Computed values

BaCa3Al8 [P3m1] was studied in PET-OMat-S (machine-learned potential), where its heat of formation equals -0.28 eV atom⁻¹.

Within PBEsol, monoclinic ordered Hg0.5Zn0.5Se0.25S0.75 [C2] is found to have a heat of formation of -0.49 eV atom⁻¹.

Within PET-OMat-S (machine-learned potential), cubic ZrRuNiAl intermetallic [F-43m] is found to have a heat of formation of -0.60 eV atom⁻¹.

Within HSE06, Ga5Al3N7Sb [P3m1] (remark: doubtful: it includes the strain energy of another functional's geometry) is found to have a heat of formation of -0.71 eV atom⁻¹.

hexagonal HfAg2 intermetallic [P6/mmm] was studied in PET-OMat-S (machine-learned potential), where its heat of formation equals -0.03 eV atom⁻¹.

Within vdW-DF2, rhombohedral Sc2In2S (scandium indium sulfide) [R-3m] is found to have a heat of formation of -0.89 eV atom⁻¹.

Within LDA, orthorhombic MgCd2Se3 (magnesium cadmium selenide) [Cmc2_1] (remark: doubtful: it includes the strain energy of another functional's geometry) is found to have a heat of formation of -0.77 eV atom⁻¹.

trigonal MgCd2O3 (magnesium cadmium oxide) [P3m1] was studied in vdW-DF, where its heat of formation equals -1.73 eV atom⁻¹.